DFT results

rev-vdW-DF2 run on bond scission of adsorbed CH2C(OH)CHCO that gives CH2C(O)CHCO* and H* on rhodium (100) finished: TS O···H distance (bond cleavage) = 1.43 Å, modulus of the imaginary harmonic frequency of the transition structure on a rigid slab = 791 1/cm, net Bader charge of the adsorbate at the transition state = -0.73 e, ZPVE correction to the forward barrier height = -0.17 eV